Computed values

CrNbCSi (R3m), -2.4% biaxial strain in the (0001) plane, other dimensions held / DFT (PBEsol) / net magnetic moment 0.00 μB/atom
MnS2 (R-3m) / DFT (LDA) / net magnetic moment 0.90 μB/atom
CrCoO3 (chromium cobalt oxide) (R3c) / DFT (PBE) (remark: not the ground state) / net magnetic moment 0.00 μB/atom
AgCuMn2Sb2 (silver copper manganese antimonide) (P-4m2), (001) in-plane biaxial strain of +0.75% / DFT (PBEsol) / net magnetic moment 0.00 μB/atom
CoAg3Cu2 (P4mm) / SCAN / net magnetic moment 0.30 μB/atom
Cu2CdSnO4 (copper cadmium tin oxide) (P4mm) / DFT (PBE) / net magnetic moment 0.04 μB/atom
MnPS3 (manganese thiophosphate), 2D slab / DFT (PBEsol) (remark: not the ground state) / net magnetic moment 1.00 μB/atom
cubic perovskite NdNiO3 / DFT (PBE) (remark: doubtful) / net magnetic moment 0.57 μB/atom